Simulation summary

According to HSE06@PBE, W2MoO9 (P-3m1) has a theoretical band gap Eg of 1.93 eV.
According to revTPSS, TiWAl4 (Amm2) (remark: doubtful: it includes the strain energy of another functional's geometry) has an enthalpy of formation of -0.20 eV atom⁻¹.
According to PET-OMat-S (machine-learned potential), Sc2InAl2N5 (Immm) (-3% uniaxial strain along [100]) has an energy relative to the unstrained structure of 12.53 meV/atom and a uniaxial tensile stress (negative in compression) of -12.74 GPa.
At the PET-MAD-S 1.6 (machine-learned potential) level, InB₂N₃ (#156) (remark: doubtful: it includes the strain energy of another functional's geometry) shows an enthalpy of formation of -0.08 eV atom⁻¹.
According to MACE-MPA-0 (machine-learned potential), L12 AuFe₃ has a longitudinal sound velocity vl (polycrystalline) of 4.670 km/s, an isotropic aggregate VS of 2.322 km/s and an elastic-constant Debye temperature TD of 325.7 K.
According to DFT-PBEsol, NbVC₂ (#227) (remark: doubtful: it includes the strain energy of another functional's geometry) has a relative energy E_rel (reference: R3̄m ordering) of 0.927 meV/atom.
According to HSE03, LuCl3 (P63/m) has a theoretical direct gap Eg,dir of 4.933 eV.
According to HSE06@PBE, Sb2O5 (P21/c) has a theoretical band gap Eg of 1.85 eV. In the lab, Sb2O5 (phase not stated) shows a band gap of 3.0 eV (anodic passive film on the metal).